When monoclinic Na₂S₃ [C2, no. 5] is calculated with r²SCAN+rVV10, the magnetic moment per atom is 0.00 Bohr magnetons per atom.
We ran r²SCAN on YTaIr2Sb2 [Pmm2] and found that its magnetic moment per atom is 0.00 Bohr magnetons per atom.
When orthorhombic LiMg₆Ga₂AlTe₉ [C222, no. 21] is calculated with r²SCAN+rVV10, the magnetic moment per atom is 0.00 Bohr magnetons per atom.
When delafossite AgInO2 [R-3m] is calculated with r²SCAN, the magnetic moment per atom is 0.00 Bohr magnetons per atom.
When cubic Ra₆ThO₈ [Fm-3m, no. 225] is calculated with r²SCAN, the magnetic moment per atom is 0.00 Bohr magnetons per atom.
We ran r²SCAN on KBiTi2O6 [I4mm] and found that its magnetic moment per atom is 0.00 Bohr magnetons per atom.
We ran optB86b-vdW on Nb2WO6 [P42/mnm] and found that its magnetic moment per atom is 0.00 Bohr magnetons per atom.
We ran r²SCAN+D4 on monoclinic HgV₂O₆ [C2/m, no. 12] and found that its magnetic moment per atom is 0.00 Bohr magnetons per atom.
We ran r²SCAN on rhombohedral Li₂Cu₅S₅ [R3m, no. 160] and found that its magnetic moment per atom is 0.00 Bohr magnetons per atom.
When tetragonal GeBrCl₂ [P4/mmm, no. 123] is calculated with r²SCAN+rVV10, the magnetic moment per atom is 0.00 Bohr magnetons per atom.
When tetragonal PtSnO₄ [I4/m, no. 87] is calculated with r²SCAN, the magnetic moment per atom is 0.00 Bohr magnetons per atom.
We ran r²SCAN+rVV10 on triclinic Mn₄Sb₂S₇ [P-1, no. 2] and found that its magnetic moment per atom is 0.00 Bohr magnetons per atom.
We ran r²SCAN on tetragonal SrPt₂AuB [P4mm, no. 99] and found that its magnetic moment per atom is 0.00 Bohr magnetons per atom.
When KBaMgGaSe4 [I-4] is calculated with r²SCAN, the magnetic moment per atom is 0.00 Bohr magnetons per atom.
When hexagonal LuWB₄ [P6/mmm, no. 191] is calculated with HSE, the magnetic moment per atom is 0.00 Bohr magnetons per atom.
When orthorhombic Be₂GeO₄ [Pnnm, no. 58] is calculated with r²SCAN, the magnetic moment per atom is 0.00 Bohr magnetons per atom.
When cubic TaNiGa [F-43m, no. 216] is calculated with r²SCAN, the magnetic moment per atom is 0.00 Bohr magnetons per atom.
We ran r²SCAN+rVV10 on Rb3Bi2As5 [P41] and found that its magnetic moment per atom is 0.00 Bohr magnetons per atom.
We ran r²SCAN on orthorhombic CdZnAs₂ [Pca2₁, no. 29] and found that its magnetic moment per atom is 0.00 Bohr magnetons per atom.
We ran r²SCAN on Ge2ON2 [P63/m] and found that its magnetic moment per atom is 0.00 Bohr magnetons per atom.
When monoclinic MgBe₂Sc₂Ti₂O₁₀ [P2₁/c, no. 14] is calculated with r²SCAN, the magnetic moment per atom is 0.00 Bohr magnetons per atom.
When tetragonal Ag₂Hg₂AsI₃ [P-4m2, no. 115] is calculated with r²SCAN, the magnetic moment per atom is 0.00 Bohr magnetons per atom.
We ran r²SCAN on cubic Pd₃CuIn₄ [Im-3m, no. 229] and found that its magnetic moment per atom is 0.00 Bohr magnetons per atom.
When monoclinic Cd₂NiMnO₄ [P2/c, no. 13] is calculated with r²SCAN+U, the magnetic moment per atom is 0.00 Bohr magnetons per atom.
We ran r²SCAN on trigonal LuYCo₄ [P-3m1, no. 164] and found that its magnetic moment per atom is 0.85 Bohr magnetons per atom.
When rhombohedral HfTi₃RhIr₃GeSb₃ [R3m, no. 160] is calculated with r²SCAN (remark: the magnetic order is undecided), the magnetic moment per atom is 0.00 Bohr magnetons per atom.
When hexagonal ScIr₃B₄ [P6₃/m, no. 176] is calculated with r²SCAN, the magnetic moment per atom is 0.00 Bohr magnetons per atom.
When ZrTa5C5 [C2/m] is calculated with r²SCAN, the magnetic moment per atom is 0.00 Bohr magnetons per atom.
When HfBeB [P-6m2] is calculated with r²SCAN+rVV10, the magnetic moment per atom is 0.00 Bohr magnetons per atom.
When orthorhombic Fe₂Pt₃Sn [Cmmm, no. 65] is calculated with r²SCAN, the magnetic moment per atom is 1.13 Bohr magnetons per atom.
When tetragonal CaHfH₄ [I4₁/amd, no. 141] is calculated with r²SCAN, the magnetic moment per atom is 0.00 Bohr magnetons per atom.
We ran r²SCAN on tetragonal CuZn₂GaS₄ [I-4, no. 82] and found that its magnetic moment per atom is 0.00 Bohr magnetons per atom.